Calculated properties

Within r2SCAN, Cu2HgGeS2Te2 in Fmm2, no. 42 (remark: without LO-TO splitting) is found to have a top zone-centre optical mode of 315 1/cm.
CaYCuS3 in C2/m, no. 12 was studied in r2SCAN (remark: without LO-TO splitting), where its top zone-centre optical mode equals 312 1/cm.
Within HSE06, SrInGa in P3m1, no. 156 (remark: doubtful: it relaxed to a cell whose proportions differ from the given one's by over 8%; without LO-TO splitting) is found to have a top zone-centre optical mode of 195 1/cm.
Sc2Zr3N4 in P-3m1 was studied in PBEsol (remark: without LO-TO splitting), where its top zone-centre optical mode equals 562 1/cm.
Gd2MnFe2 in Immm, no. 71 (at 2.5 GPa) was studied in PET-OMat-S (machine-learned potential) (remark: doubtful: it relaxed to a cell whose proportions differ from the given one's by over 8%; without LO-TO splitting), where its top zone-centre optical mode equals 216 1/cm.
Ta5Cr in C2/m, no. 12 was studied in PBEsol (remark: without LO-TO splitting), where its top zone-centre optical mode equals 231 1/cm.
Within r2SCAN, SrNa6F8 in R-3, no. 148 (with the lattice vectors of SrAg6F8) (remark: without LO-TO splitting) is found to have a top zone-centre optical mode of 324 1/cm.
Bi4SOSe2Cl4 in Cm, no. 8 (+4.5% [001] uniaxial strain, lateral dimensions fixed) was studied in rVV10 (remark: without LO-TO splitting), where its top zone-centre optical mode equals 418 1/cm.